Computed values

CsBiZn2Cl8 in R-3 by r2SCAN+rVV10 → Bader partial charge averaged over Cs sites 0.89 e, Bader partial charge averaged over Bi sites 1.79 e, Bader partial charge averaged over Zn sites 1.17 e, Bader partial charge averaged over Cl sites -0.63 e
C9H5ClINO in P21/c by r2SCAN+rVV10 → Bader partial charge averaged over C sites 0.10 e, Bader partial charge averaged over H sites 0.07 e, Bader partial charge averaged over O sites -0.76 e, Bader partial charge averaged over N sites -0.57 e, Bader partial charge averaged over I sites 0.29 e, Bader partial charge averaged over Cl sites -0.18 e
CrTa4Se4 in Pbam by r2SCAN+rVV10 → Bader partial charge averaged over Cr sites -0.47 e, Bader partial charge averaged over Ta sites 1.07 e, Bader partial charge averaged over Se sites -0.96 e
SrCaMg2 in P4/mmm by r²SCAN → Bader partial charge averaged over Sr sites 1.14 e, Bader partial charge averaged over Ca sites 1.20 e, Bader partial charge averaged over Mg sites -1.17 e
ScTaC in Pmmn by r²SCAN → Bader partial charge averaged over Sc sites 1.37 e, Bader partial charge averaged over Ta sites 0.84 e, Bader partial charge averaged over C sites -2.21 e
LaPd2Si2 in P4/nmm by r²SCAN → Bader partial charge averaged over La sites 1.59 e, Bader partial charge averaged over Pd sites -0.98 e, Bader partial charge averaged over Si sites 0.18 e
ScZr3N in Pm-3m by r²SCAN → Bader partial charge averaged over Sc sites 1.17 e, Bader partial charge averaged over Zr sites 0.34 e, Bader partial charge averaged over N sites -2.19 e
Tl2VBr4 in Pbam by r2SCAN+U+rVV10 → Bader partial charge averaged over Tl sites 0.67 e, Bader partial charge averaged over V sites 1.36 e, Bader partial charge averaged over Br sites -0.67 e
La4RuIn in F-43m by r²SCAN → Bader partial charge averaged over La sites 0.80 e, Bader partial charge averaged over Ru sites -1.94 e, Bader partial charge averaged over In sites -1.20 e
Rb2NiAs2 in Cmcm by r2SCAN+rVV10 → Bader partial charge averaged over Rb sites 0.74 e, Bader partial charge averaged over Ni sites 0.00 e, Bader partial charge averaged over As sites -0.74 e
Pd9Au2In in P4/mmm by r²SCAN → Bader partial charge averaged over Pd sites -0.06 e, Bader partial charge averaged over Au sites -0.16 e, Bader partial charge averaged over In sites 0.88 e
Y2MgIr3Ge4 in P-4m2 by r²SCAN → Bader partial charge averaged over Y sites 1.79 e, Bader partial charge averaged over Mg sites 1.59 e, Bader partial charge averaged over Ir sites -1.50 e, Bader partial charge averaged over Ge sites -0.17 e
SrPdZn11 in C2/m by r²SCAN → Bader partial charge averaged over Sr sites 1.32 e, Bader partial charge averaged over Pd sites -0.80 e, Bader partial charge averaged over Zn sites -0.05 e
YCuMo2O8 in P1 by r²SCAN → Bader partial charge averaged over Y sites 2.35 e, Bader partial charge averaged over Cu sites 0.91 e, Bader partial charge averaged over Mo sites 2.80 e, Bader partial charge averaged over O sites -1.11 e
V4W3Rh in Pmmm by r²SCAN → Bader partial charge averaged over V sites 0.84 e, Bader partial charge averaged over W sites -0.70 e, Bader partial charge averaged over Rh sites -1.29 e
C16H17NO3S2 in P-1 by r2SCAN+rVV10 → Bader partial charge averaged over C sites 0.23 e, Bader partial charge averaged over H sites 0.06 e, Bader partial charge averaged over O sites -1.19 e, Bader partial charge averaged over N sites -1.25 e, Bader partial charge averaged over S sites 0.05 e